Task: estimate the HSE06 result for Li4ScNbN4 in P2/m.
Answer: theoretical Eg 1.9 eV

Task: estimate the SCAN result for Mg2SrCO in #156 (-2.4% biaxial (10-10) strain at constant perpendicular cell length).
Answer: theoretical Eg 0.0 eV

Task: estimate the HSE06 result for W4SeTe7 in #6.
Answer: theoretical Eg 1.2 eV

Q: What does GW (G0W0@PBE) give for CdI2-type NiO2 (+1% biaxial (0001) strain at constant perpendicular cell length)?
A: The theoretical Eg is 1.5 eV.